## ErFe₆Ge₆ (202̄1) surface (space group P6/mmm)
r²SCAN results
surface energy per unit area: 1.44 J m⁻²

## YPd (space group Cmcm)
r²SCAN results
r2SCAN plasma frequency: 4.77 eV
electrical resistivity of a square nanowire 8 nm wide at 300 K (r2SCAN): 19.0 uOhm cm
Ziman resistivity ρ_e-ph at T = 77 K (r²SCAN): 3.07 uOhm cm
r2SCAN Drude scattering time τ at 300 K: 13.8 fs
r2SCAN phonon-limited TCR at 300 K: 0.347 % per K
maximum-to-minimum directional resistivity ratio from the r²SCAN functional: 2.50

## OsGa3 (space group P42/mnm), (001) surface
r²SCAN results
remark: may be polar
surface energy per unit area: 1.64 J m⁻²

## orthorhombic magnesium germanium nitride (110) surface (space group Pna2₁)
r2SCAN+rVV10 results
remark: may be polar
surface energy per unit area: 2.28 J m⁻²

## CuZn2AlSe4 (space group I-42m)
r²SCAN results
calculated minimum direct energy gap: 1.46 eV

## AgMgInTe₃ (space group Cm), temperature: 300, mass of: Ag, mass: 63.5
Boltzmann equation in r2SCAN+rVV10, with Ag's mass set to 63.5 results
wave-like tunneling fraction of the lattice thermal conductivity at 300 K from the Boltzmann transport equation in r2SCAN with the mass of one element altered: 2.73 %
four-phonon contribution to the total scattering rate of heat-carrying phonons at 300 K with one element's mass modified (BTE, r2SCAN): 32.4 %
Λ_50 at 300 K (phonon BTE, r2SCAN, mass of one element changed): 46.4 nm
lattice thermal conductivity along the a axis at 300 K from the Boltzmann transport equation in r2SCAN with the atomic mass of one element changed: 1.97 W/m·K
κ_L along b at 300 K (r2SCAN, phonon BTE, modified mass for one element): 2.44 W/m·K
κ_L along c at 300 K (r2SCAN BTE, mass of one atomic species changed): 1.99 W/m·K

## Ca₃Nb₂O₈ (space group R3̄m)
r²SCAN results
heat of formation: -3.11 eV/atom

## CdZn2S3 (space group Cmc21), temperature: 300
r²SCAN results
r2SCAN Boltzmann-transport lattice thermal conductivity κ_l along the best-conducting direction at 300 K: 11.83 W/m·K
average LTC at 300 K excluding isotope scattering, from r2SCAN Boltzmann transport calculations: 11.89 W/m·K
Γ_4ph/Γ_total of heat-carrying phonons at 300 K (r2SCAN, BTE): 18.0 %
thermal-conductivity-weighted median phonon mean free path at 300 K from r2SCAN BTE calculations: 230.1 nm
κ_L along a at 300 K (BTE, r2SCAN): 11.24 W/m·K
lattice contribution to the thermal conductivity along b at 300 K (Boltzmann transport, r2SCAN meta-GGA): 11.83 W/m·K